Ti2Ni2GeSi3 (Pm), +2% biaxial strain in the (001) plane by PBE -> volume 14 A^3/atom
Al5 Co4 Nb1 Ti2 (Pm), -2.25% biaxial (100) strain at constant perpendicular cell length by PBEsol -> DOS near EF (about ±0.4 eV) 0.750 states/eV per atom, E_strain 16.58 meV atom⁻¹, mean in-plane stress σ∥ (positive = tensile) -9.390 GPa
S5 Se3 W4 (Pm), +1% biaxial (001) strain at constant perpendicular cell length by GFN1-xTB (tight binding) -> harmonic average of the effective mass of holes over crystal directions 0.722 m₀, E_strain 2.507 meV atom⁻¹, mean in-plane stress σ∥ (positive = tensile) 2.214 GPa
LiInPCl (R3m) by PBE+D3(BJ) -> lattice parameter a 4.031 Å, lattice parameter c 18.97 Å, ρ 3.511 g/cm³, average nearest-neighbour interatomic distance 2.473 Å, min. Cl–1NN distance 2.469 Å, maximum first-shell bond length around chlorine 2.469 Å
O6 Sn1 Sr1 Ti2 (Fm3̄m) by SevenNet-0 (machine-learned potential) -> volume 12 A^3/atom
L11 NiCu (R3̄m), (0001) biaxial strain, ε = -3.6% by PBEsol -> volume 10 A^3/atom
zinc-blende AlP by PBE -> effective mass of electrons 0.32 m₀
Ca3P2 (P-3m1), +2% uniaxial strain along [11-20] by GLLB-SC -> effective mass of electrons 0.52 m₀
Ag1 Pd1 Ti2 (Pmm2) by PBEsol -> computed band gap 0.0 eV
Hf1 O4 Zr1 (Pc), +1% biaxial (010) strain at constant perpendicular cell length by vdW-DF2 -> computed smallest valence-to-conduction band gap at the same k-point 3.744 eV
Cu2 Ru3 (P3̄m1) by LDA (VWN) -> computed band gap 0.0 eV
C3 N1 Ti4 (R3̄m), (0001) biaxial strain, ε = -1.5% by PBE -> strain perpendicular to the (0001) plane 0.762 %
Cu2 Fe1 Ni4 Pt1 (P4mm) by MACE-MPA-0 (machine-learned potential) -> C44 108.3 GPa, Poisson's ratio (Hill) 0.323, speed of sound (longitudinal, polycrystalline) 5.237 km s⁻¹, transverse sound velocity vt of the polycrystalline aggregate 2.681 km s⁻¹, Debye temperature from elastic constants 390.3 K
Ti4ZrN5 (R-3m) by PET-OMat-S (machine-learned potential) -> bulk modulus B0 263 GPa
Cu1 S2 Sn1 (P4mm) by rev-vdW-DF2 -> volume 20 A^3/atom
O2 Ti1 (P3₂21), (112̄0) biaxial strain, ε = -1.2% by GFN1-xTB (tight binding) (remark: doubtful) -> harmonic average of the effective mass of holes over crystal directions 2.670 m₀; vs experimental value: unstrained O2 Ti1 (anatase, I41/amd): hole mass 0.8 m_e
Hf3 S4 Se2 (P3̄m1), [0001], [11̄00] shear strain component = +2.25% by LDA (remark: doubtful: the gap is so narrow that the bands may be crossed or inverted) -> computed band gap 0.0 eV
Ge1 Ni2 Si1 (P2₁/c) by PBE -> DOS near EF (about ±0.4 eV) 0.329 states/eV per atom
Co1 Ni2 (P3̄m1) by PBEsol -> DOS near EF (about ±0.2 eV) 1.185 states/eV per atom, ⟨vF⟩ 3.086 10⁵ m/s, spin polarisation in the vicinity of the Fermi level -73.54 %, largest local magnetic moment (spin contribution) 1.667 μB
Ga3NSb2 (P3m1) by PET-MAD-S 1.6 (machine-learned potential) -> ΔEf 0.1 eV per atom
Ba2TiNbO6 (P4/mmm), at 10 GPa by revPBE -> DOS near EF (about ±0.2 eV) 0.188 states/eV per atom
Al7 As4 P3 (C2) by PBE -> harmonic average of the effective mass of holes over crystal directions 0.284 m₀
C7 Ge1 Si8 (Pm) by PBE+D3 (remark: doubtful: it includes the strain energy of another functional's geometry) -> ΔEf 0.0 eV per atom
Ni6Ge2P (P-62m), at 2 GPa by PBEsol -> DOS near EF (about ±0.2 eV) 0.223 states/eV per atom